Simulation summary

We ran r2SCAN on Y3AlC in Pm-3m (no spin) and found that its density is 4.35 g/cm³, its cohesive energy is 5.26 eV/atom and its states at Fermi level is 0.09 per eV per atom.

When CoTiZr in Imma, #74 is calculated with PBEsol, the density is 7.01 g/cm³, the energy above competing phases is -18 meV/atom and the states at Fermi level is 0.87 per eV per atom.